Within transition-state theory on r2SCAN+rVV10, the etch step (*O)3Si(NH2) + H2O(g) → (*O)2Si(NH2)(OH) + *OH (H2O breaking the Si-O back bond) on α-cristobalite SiO₂(101) with 4.9 NH₂ per 100 Å² (1.63 nm² cell) (remark: this method missed its lab check on barriers; the surface is metastable, as it has a lower form) is found to have a log10 of the rate of crossing the barrier in s⁻¹ (from the gas at 1 Torr, per free site, 25 °C) of -16.5, a log10 of the rate of crossing the barrier in s⁻¹ (from the gas at 1 Torr, per free site, 250 °C) of -8.7, a log10 of the rate of crossing the barrier in s⁻¹ (from the gas at 1 Torr, per free site, 600 °C) of -4.4, a log10 of the rate constant of crossing the barrier in s⁻¹ (from the adsorbed state, 25 °C) of -14.9, a log10 of the rate constant of crossing the barrier in s⁻¹ (from the adsorbed state, 250 °C) of -3.6 and a log10 of the rate constant of crossing the barrier in s⁻¹ (from the adsorbed state, 600 °C) of 2.4.
Within transition-state theory on RPBE//r2SCAN+rVV10, the etch step (*Ge)GeF3 + HCl(g) → *GeH + GeClF3(g) (HCl breaking the last Ge-Ge back bond; once the site has reacted with 2 F2) on Ge(100)-(2×1):F with one F per dimer atom (1.28 nm² cell) (remark: r2SCAN+rVV10 missed its lab check on barriers; other bonds change too) is found to have a log10 of the rate of crossing the barrier in s⁻¹ (from the gas at 1 Torr, per free site, 25 °C) of -26.8, a log10 of the rate of crossing the barrier in s⁻¹ (from the gas at 1 Torr, per free site, 250 °C) of -14.3 and a log10 of the rate of crossing the barrier in s⁻¹ (from the gas at 1 Torr, per free site, 600 °C) of -7.5.